According to PBE0-D3(BJ)/SMD//B3LYP-D4, the aqueous-phase Ge–Ge cleavage reaction of GeH$_2$(GeH$_3$)-GeH$_3$ (a cluster model for Ge) with HF (+1 explicit H2O, [etchant] = 1 M, direct attack, no adduct formed) (remark: this method missed its lab check; ωB97M-V's barriers for Ge and SiGe are far above those from measured etch rates) has a Gibbs energy barrier at 25 °C (largest rise from the reactants or any minimum reached first) of 199.4 kJ/mol and a log10 of the Eyring rate per bond in s⁻¹ (25 °C, 1 mol/L of etchant) of -22.1.

According to ωB97M-V/SMD//B3LYP-D4, the aqueous cleavage of the Si-O bond of SiF-O at a corner of the cube Si8O12, whose other corners bear H (a cluster model of SiO2) by water (3 additional explicit water molecules, pure water, associative pathway, not the lowest one found) (remark: this method missed its lab check) has a Gibbs energy barrier at 25 °C (largest rise from the reactants or any minimum reached first) of 65.9 kJ/mol.

According to ωB97M-V/C-PCM//B3LYP-D4, the breaking of the Ti-O bond in a cluster model of TiO$_2$, Ti(OH)$_2$F-OTi(OH)$_3$, by aqueous H$_2$O$_2$ along a pathway that preserves the latter's O-O bond (3 additional explicit waters, etchant concentration 1 mol L⁻¹, via initial coordination of the entering ligand to the metal, not the lowest route located) (remark: this method missed its lab check; the metal has fewer neighbors than in many solids, so may react far more easily than its film; the metal may hold too few waters; ωB97M-V's barriers on metals are below measured ones; forms with a further bridge, which can be much lower, were left out) has a Gibbs energy barrier at 25 °C (largest rise from the reactants or any minimum reached first) of 48.6 kJ/mol.

At the ωB97M-V/SMD//B3LYP-D4 level, the aqueous cleavage of the Si-Ge bond of SiH(OH)2-GeH3 (a cluster model of SiGe) by OH⁻ with N(CH3)4⁺ (3 further explicit waters, etchant at 1 mol/L, its parts already together, associative path) (remark: this method missed its lab check; ωB97M-V's barriers for Ge and SiGe are far above those from measured etch rates) shows a Gibbs energy barrier at 25 °C (largest rise from the reactants or any minimum reached first) of 44.8 kJ/mol and a log10 of the Eyring rate per bond in s⁻¹ (25 °C, 1 mol/L of preassociated etchant) of 5.0.

At the ωB97M-V/C-PCM//B3LYP-D4 level, the aqueous cleavage of the Si-O bond of SiF3-OSi(OH)3 (a cluster model of SiO2) by F⁻ (1 further explicit water, etchant at 1 mol/L, associative path) (remark: this method missed its lab check; with so few waters the barrier may be far off) shows a Gibbs energy barrier at 25 °C (largest rise from the reactants or any minimum reached first) of 70.4 kJ/mol and a log10 of the Eyring rate per bond in s⁻¹ (25 °C, 1 mol/L of etchant) of 0.5.

At the PBE0-D3(BJ)/SMD//B3LYP-D4 level, the aqueous cleavage of the Si-N bond of Si(NH2)3-NHBH2 (a cluster model of SiBN) by water (helped by H3PO4) (3 further explicit waters, etchant at 1 mol/L, associative path) (remark: this method missed its lab check; probably overstates the barrier, as another protonated group would leave first; ωB97M-V's Si-N barriers are far below those from measured etch rates) shows a Gibbs energy barrier at 25 °C (largest rise from the reactants or any minimum reached first, even off the path) of 98.4 kJ/mol and a log10 of the Eyring rate per bond in s⁻¹ (25 °C, 1 mol/L of etchant) of -4.5.

According to r²SCAN-D4/SMD//B3LYP-D4, Si-H bond oxidation by H$_2$O$_2$ in aqueous solution (Si cluster model SiH(SiH$_3$)(OH)-H) (3 additional explicit water molecules, 1 M etchant, stepwise oxidation) (remark: this method missed its lab check) has a Gibbs energy barrier at 25 °C (largest rise from the reactants or any minimum reached first) of 68.6 kJ/mol and a log10 of the Eyring rate per bond in s⁻¹ (25 °C, 1 mol/L of etchant) of 0.8.

At the LC-ωPBE-D3(BJ)/SMD//B3LYP-D4 level, water attack that cleaves the Ti–N bond of the oxidized titanium nitride surface model TiF$_3$-NH$_2$ in an aqueous medium (microsolvated by 3 additional waters, hydrolysis in pure water) (remark: this method missed its lab check; the metal has fewer neighbors than in many solids, so may react far more easily than its film; the metal may hold too few waters; ωB97M-V's barriers on metals are below measured ones) shows a Gibbs energy barrier at 25 °C (largest rise from the reactants or any minimum reached first) of 49.7 kJ/mol and a log10 of the Eyring rate per bond in s⁻¹ (25 °C, in pure water) of 4.1.

According to PBE0-D3(BJ)/SMD//B3LYP-D4, the aqueous cleavage of the Si-O bond of SiF-O at a corner of the prism Si6O9, on the edge between its two triangles, whose other corners bear H (a cluster model of SiO2) by acid hydrolysis with H3O⁺ (plus 3 explicit H2O, etchant conc. 1 M, proceeding associatively on a path other than the lowest found) (remark: this method missed its lab check; probably too high, as the hydronium must stay beside the bond) has a Gibbs energy barrier at 25 °C (largest rise from the reactants or any minimum reached first) of 107.9 kJ/mol.

At the ωB97M-V/SMD//B3LYP-D4 level, HF-induced splitting of MoO$_2$(OH)-OMoO$_2$OH (MoO$_3$ model cluster) at its Mo–O bond under aqueous conditions (6 additional explicit waters, etchant concentration 1 mol/L, via initial coordination of the entering group to the metal) (remark: this method missed its lab check; the metal has fewer neighbors than in many solids, so may react far more easily than its film; the metal may hold too few waters; ωB97M-V's barriers on metals are below measured ones; forms with a further bridge, which can be much lower, were left out) shows a Gibbs energy barrier at 25 °C (largest rise from the reactants or any minimum reached first) of 51.0 kJ/mol and a log10 of the Eyring rate per bond in s⁻¹ (25 °C, 1 mol/L of etchant) of 3.9.

At the PBE0-D3(BJ)/SMD//B3LYP-D4 level, the cleavage of the Si–Si bond in the Si cluster model SiH(SiH$_3$)$_2$-SiH$_3$ by aqueous HF$_2$⁻ (plus 6 explicit H2O, etchant conc. 1 M, proceeding associatively) (remark: this method missed its lab check; rough, as its top isn't a saddle) shows a Gibbs energy barrier at 25 °C (largest rise from the reactants or any minimum reached first) of 139.5 kJ/mol and a log10 of the Eyring rate per bond in s⁻¹ (25 °C, 1 mol/L of etchant) of -11.6.

According to r²SCAN-D4/SMD//B3LYP-D4, aqueous-phase scission of the indium–oxygen bond in In(OH)$_2$(H$_2$O)-OIn(OH)$_2$(H$_2$O) (a molecular model for In$_2$O$_3$) by the F⁻ ion (3 additional explicit waters, etchant concentration 1 mol/L, via initial coordination of the entering group to the metal) (remark: this method missed its lab check; the metal has fewer neighbors than in many solids, so may react far more easily than its film; the metal may hold too few waters; ωB97M-V's barriers on metals are below measured ones; forms with a further bridge, which can be much lower, were left out) has a Gibbs energy barrier at 25 °C (largest rise from the reactants or any minimum reached first) of 35.1 kJ/mol and a log10 of the Eyring rate per bond in s⁻¹ (25 °C, 1 mol/L of etchant) of 6.6.